Computed values

Task: estimate the HSE06 hybrid DFT result for a nearest-neighbor Fᵢ–Ga_Si pair in 4H-SiC in P6₃mc (4H polytype, charge -1, spin 1/2, on the hexagonal site of Si, about C1 symmetry, nucleus: C with 3 Si at 1.85 to 1.87 Å and 1 Ga at 1.93 Å, 3.45 Å from the atom with the most spin) (remark: this charge is never the stable one).
Answer: A_iso(¹³C) 10.4 MHz, dipolar ¹³C hyperfine coupling constant T (A∥ = a_iso + 2T) 4.99 MHz, integrated spin magnetization in the atom's Voronoi volume 0.045 electrons, s contribution to the site's PAW-sphere spin magnetisation 0.002 electrons and atomic p spin population ρ_p (PAW sphere) 0.026 electrons

Task: estimate the DD-PBE0 on HSE06 geometries result for a nearest-neighbor O_C–Mg_C pair in C in Fd3̄m (charge +1, spin 3/2, about Cs symmetry, nucleus: C with 3 C at 1.47 to 1.51 Å and 1 Mg at 1.87 Å, 3.27 Å from the atom with the most spin, mean of 2 alike) (remark: the ground state is unsure).
Answer: A_iso(¹³C) 20.1 MHz, dipolar ¹³C hyperfine coupling constant T (A∥ = a_iso + 2T) 18.1 MHz and integrated spin magnetization in the atom's Voronoi volume 0.437 electrons